Calculated properties

Au4 Cu3 Ni1 (Pmmm, no. 47) | DFT-r2SCAN | electronic density of states N(E<sub>F</sub>) with SO coupling 0.41 per eV per atom